First-principles data

| Compound | Space group | System | Functional | Remark | Surface energy [J/m²] |
|---|---|---|---|---|---|
| α-GeTe | R3m, rhombohedral | (11-20) surface plane, 12.5 Å thick | BLYP | doubtful: it includes the strain energy of another functional's geometry | -0.07 |
| Au2Cu | P-3m1 | (0001) surface, 6.7 Å film | DFT-LDA | - | 1.00 |
| ZnGa2S4 | I-42m | (101) surface, 13.9 Å film | GGA-PBEsol | - | 0.62 |
| β-FeB | - | (0 1 0) surface plane, 8.8 Å thick | rev-vdW-DF2 | doubtful: it includes the strain energy of another functional's geometry | 3.48 |
| HfO2 | P42/nmc | (100) surface, 16.2 Å film | rev-vdW-DF2 | doubtful: it includes the strain energy of another functional's geometry | 1.56 |
| MnCo intermetallic | P-6m2, hexagonal | (11-20) surface plane, 7.3 Å thick | SevenNet-0 (machine-learned potential) | - | 2.24 |
| Pt2GeSi | Pmc2_1, orthorhombic | (0 1 0) surface plane, 11.9 Å thick | PET-MAD-S 1.6 (machine-learned potential) | - | 1.77 |
| rock-salt ScN | Fm-3m, cubic | (1 1 0) surface plane, 11.1 Å thick | PET-OMat-S (machine-learned potential) | - | 2.68 |
| GeSi2N4 | P2_1/m, monoclinic | (0 1 0) surface plane, 4.4 Å thick | PET-OMat-S (machine-learned potential) | - | 2.50 |
| cadmium mercury telluride CdHgTe2 | P3m1, trigonal | (11-20) surface plane, 4.6 Å thick | SevenNet-l3i5 (machine-learned potential) | - | 0.08 |
| rhodium silicide Rh3Si2 | P-3m1, trigonal | (0001) surface plane, 15.1 Å thick | optB88-vdW | doubtful: it includes the strain energy of another functional's geometry | 1.89 |
| AgCuS | Cmcm | (100) surface, 7.8 Å film | MACE-MPA-0 (machine-learned potential) | - | 0.14 |
| Ti2CN | P4/mmm, tetragonal | (1 1 0) surface plane, 6.4 Å thick | GGA-PBE | - | 1.40 |
| HfZr intermetallic | P-6m2, hexagonal | (11-20) surface plane, 6.4 Å thick | PET-OMat-S (machine-learned potential) | - | 1.76 |
| cadmium magnesium zinc oxide Cd3MgZn2O6 | P31m, trigonal | (10-10) surface plane, 5.1 Å thick | DFT-LDA | doubtful: it includes the strain energy of another functional's geometry | 1.16 |
| CuO | P63mc | (10-10) surface, 8.0 Å film | GGA-PBEsol | - | 0.57 |
| tantalum phosphide TaP | P-6m2, hexagonal | (11-20) surface plane, 16.4 Å thick | MACE-MPA-0 (machine-learned potential) | - | 2.01 |
| Cs4PdNiSb4 | C2/m | (010) surface, 11.3 Å film | SevenNet-0 (machine-learned potential) | doubtful: the cells may differ in a second way, such as a distortion that only some of them made, so their differences needn't come from the stated change | 0.06 |
| manganese zinc telluride MnZnTe2 | R3m, rhombohedral | (11-20) surface plane, 4.3 Å thick | GGA-PBEsol | not the ground state | 0.32 |
| L12 PtAu3 | - | (1 1 1) surface plane, 4.7 Å thick | GGA-PBE | - | 1.25 |
| Hg2In intermetallic | I4/mmm, tetragonal | (1 0 0) surface plane, 5.5 Å thick | PET-OMat-S (machine-learned potential) | - | 0.30 |
| C14 Laves phase TiFe2 | P6_3/mmc, hexagonal | (10-10) surface plane, 4.0 Å thick | MACE-MPA-0 (machine-learned potential) | - | 2.34 |
| Sr2OS | R-3m, rhombohedral | (11-20) surface plane, 4.0 Å thick | GGA-PBE | - | 0.51 |
| hafnium tantalum niobium carbide HfTaNbC3 | I4mm, tetragonal | (1 1 0) surface plane, 6.8 Å thick | GGA-PBE | - | 1.45 |